Simulation summary

formula	space group	case	theory	remark	result
MnNi3Zn2	P-3m1	-	HSE12	-	magnetic moment 0.96 μB/atom
Nb2Ru6B	Fm-3m	(111) face, 13.6-Å-thick slab	DFT-r2SCAN	-	average nearest-neighbor distance 2.183 Å; distance between the top and bottom atomic planes of the slab 11.34 Å; minimum nearest-neighbour distance 2.019 Å
CaPt4Si2	P42/mnm	Na substituting for Ca (Na_Ca), 1 in every 4 substituted	DFT-PBEsol	-	electronic DOS in a window of about ±0.4 eV centered on the Fermi energy 0.400 states/eV per atom
NiAs-type BaO	P63/mmc	Br substituting for O, 6.25% Br	DFT-r2SCAN	doubtful	total spin magnetic moment of the cell 0.105 Bohr magnetons; highest spin moment of any atom 0.003 Bohr magnetons